We ran r2SCAN+U on Li9Fe5O14 (space group P-1) and found that its ΔE$_{f}$ is -1.85 eV per atom.